1. W7Ag (Cmmm): r2SCAN+rVV10+SOC (remark: doubtful: it includes the strain energy of another functional's geometry) enthalpy of formation 0.18 eV per atom
2. Hg4Sr3ZnO8 (R-3m): HSE06 hybrid DFT average volume per atom 18.5 Å^3/atom
3. alpha-Sn, substitutional chromium impurity (Cr_Sn), 1 out of 32: DFT-LDA D(E) averaged from about 0.4 eV below to about 0.4 eV above EF 0.215 states/eV per atom, highest spin moment of any atom 3.298 Bohr magnetons
4. Co2Cu2Al (R-3m), silicon atom occupying an aluminum lattice site (Si_Al), 1 out of 7: PBEsol+DMFT maximum PM-phase persistent d-shell moment 0.363 Bohr magnetons, largest equal-time local magnetic moment of any d shell 1.448 Bohr magnetons